Computed values

| crystal | symmetry | case | functional | result |
|---|---|---|---|---|
| CaMg6Y2 | P6/mmm | (10-10) surface, 15.6 Å film | r2SCAN | nearest-neighbor distance averaged over all atoms 3.155 Å; vertical distance between the film's topmost and bottommost nuclei 13.31 Å; minimum nearest-neighbour distance 2.946 Å |
| double perovskite Ba2CaTeO6 (1 1 0) surface | - | 8.9 Å thick | HSE06 | nearest-neighbor distance averaged over all atoms 2.108 Å; vertical distance between the film's topmost and bottommost nuclei 8.349 Å; minimum nearest-neighbour distance 1.866 Å |
| MnNi5 | Cmmm | (100) surface, 3.5 Å film | r2SCAN | nearest-neighbor distance averaged over all atoms 2.378 Å; vertical distance between the film's topmost and bottommost nuclei 2.803 Å; minimum nearest-neighbour distance 2.332 Å |
| Y3Pt2PdIn2Sn (0 1 0) surface | Amm2 | 6.6 Å thick | r2SCAN | nearest-neighbor distance averaged over all atoms 2.808 Å; vertical distance between the film's topmost and bottommost nuclei 5.048 Å; minimum nearest-neighbour distance 2.690 Å |
| IrAl3 (0001) surface | P63/mmc | 3.9 Å thick | r2SCAN | nearest-neighbor distance averaged over all atoms 2.482 Å; vertical distance between the film's topmost and bottommost nuclei 2.498 Å; minimum nearest-neighbour distance 2.465 Å |
| MgScPt | Pnma | (001) surface, 8.3 Å film | r2SCAN | nearest-neighbor distance averaged over all atoms 2.642 Å; vertical distance between the film's topmost and bottommost nuclei 6.686 Å; minimum nearest-neighbour distance 2.590 Å |
| ZrWCoSi2 (1 0 0) surface | I-4m2 | 3.7 Å thick | PBEsol | nearest-neighbor distance averaged over all atoms 2.423 Å; vertical distance between the film's topmost and bottommost nuclei 3.053 Å; minimum nearest-neighbour distance 2.326 Å |
| RaGaAs (11-20) surface | P3m1 | 8.7 Å thick | HSE06 | nearest-neighbor distance averaged over all atoms 2.844 Å; vertical distance between the film's topmost and bottommost nuclei 6.819 Å; minimum nearest-neighbour distance 2.519 Å |
| LaAlSi2 (11-20) surface | P-3m1 | 10.4 Å thick | r2SCAN | nearest-neighbor distance averaged over all atoms 2.607 Å; vertical distance between the film's topmost and bottommost nuclei 8.662 Å; minimum nearest-neighbour distance 2.367 Å |
| strontium sulfite (0 1 0) surface | P21/m | 5.3 Å thick | r2SCAN | nearest-neighbor distance averaged over all atoms 1.720 Å; vertical distance between the film's topmost and bottommost nuclei 4.844 Å; minimum nearest-neighbour distance 1.495 Å |
| TlCdBr3 (0 1 0) surface | Pnma | 4.1 Å thick | PBEsol | nearest-neighbor distance averaged over all atoms 2.688 Å; vertical distance between the film's topmost and bottommost nuclei 3.354 Å; minimum nearest-neighbour distance 2.561 Å |
| TaCu2Al | P4mm | (110) surface, 4.0 Å film | r2SCAN | nearest-neighbor distance averaged over all atoms 2.503 Å; vertical distance between the film's topmost and bottommost nuclei 2.360 Å; minimum nearest-neighbour distance 2.456 Å |
| ZrTa3Al2C2 | P3m1 | (11-20) surface, 4.7 Å film | r2SCAN | nearest-neighbor distance averaged over all atoms 2.270 Å; vertical distance between the film's topmost and bottommost nuclei 3.403 Å; minimum nearest-neighbour distance 2.031 Å |
| NaPSe3 (0 1 0) surface | C2/m | 15.3 Å thick | HSE06 | nearest-neighbor distance averaged over all atoms 2.329 Å; vertical distance between the film's topmost and bottommost nuclei 15.53 Å; minimum nearest-neighbour distance 2.109 Å |
| In2GaAs2Sb (1 0 0) surface | I-4m2 | 4.3 Å thick | r2SCAN | nearest-neighbor distance averaged over all atoms 2.545 Å; vertical distance between the film's topmost and bottommost nuclei 3.945 Å; minimum nearest-neighbour distance 2.391 Å |
| RhCo3Ni2 (11-20) surface | P3m1 | 7.6 Å thick | PBEsol | nearest-neighbor distance averaged over all atoms 2.386 Å; vertical distance between the film's topmost and bottommost nuclei 6.565 Å; minimum nearest-neighbour distance 2.336 Å |
| Cs2LiFeCl6 | - | (110) film, about 14 Å thick, with I for the outermost Cl | PBEsol | nearest-neighbor distance averaged over all atoms 2.640 Å; geometric thickness (center to center of the outermost atoms) 14.92 Å; distance from a substituted site to the nearest host atom in the film 2.728 Å |
| Rh3BSn (1 0 0) surface | I4/mcm | 11.4 Å thick | r2SCAN | nearest-neighbor distance averaged over all atoms 2.155 Å; vertical distance between the film's topmost and bottommost nuclei 10.48 Å; minimum nearest-neighbour distance 1.916 Å |
| Ga3NAsSb (0 1 0) surface | Imm2 | 5.9 Å thick | r2SCAN | nearest-neighbor distance averaged over all atoms 2.213 Å; vertical distance between the film's topmost and bottommost nuclei 4.829 Å; minimum nearest-neighbour distance 1.913 Å |
| Ta4Ga2C | - | (100)-oriented film, thickness t ≈ 7 Å (ordered-cell indices), Ti substitution at the outermost Ta sites | PBEsol | nearest-neighbor distance averaged over all atoms 2.248 Å; geometric thickness (center to center of the outermost atoms) 5.436 Å; distance from a substituted site to the nearest host atom in the film 2.046 Å |
| Al5PAsSb3 | R3m | (11-20) surface, 4.2 Å film | HSE06 | nearest-neighbor distance averaged over all atoms 2.455 Å; vertical distance between the film's topmost and bottommost nuclei 2.900 Å; minimum nearest-neighbour distance 2.291 Å |
| scheelite-type yttrium orthovanadate (1 0 1) surface | - | 13.7 Å thick | HSE06 | nearest-neighbor distance averaged over all atoms 1.793 Å; vertical distance between the film's topmost and bottommost nuclei 12.85 Å; minimum nearest-neighbour distance 1.654 Å |
| VW2Si6 (0 1 0) surface | Immm | 7.8 Å thick | PBEsol | nearest-neighbor distance averaged over all atoms 2.516 Å; vertical distance between the film's topmost and bottommost nuclei 6.396 Å; minimum nearest-neighbour distance 2.474 Å |
| Sn2SiGe2 | C2/m | (010) surface, 7.6 Å film | r2SCAN | nearest-neighbor distance averaged over all atoms 2.652 Å; vertical distance between the film's topmost and bottommost nuclei 6.104 Å; minimum nearest-neighbour distance 2.487 Å |